Calculated properties

r²SCAN+rVV10 with HSE06 band edges gives a film of Ni (111) on ZrO2-terminated BaZrO3 (001) (cubic perovskite type) a ΦBn of 1.75 eV.